NH3 adsorbed on CH2CHCH2-precovered Mo(321) with 2.7 CH2CHCH2 per nm², slab cell with a surface area of 1.11 nm² by rev-vdW-DF2 -> d_min(N–Mo), adsorbate N to surface Mo 2.31 angstrom, maximum N-H bond length within the adsorbate 1.03 angstrom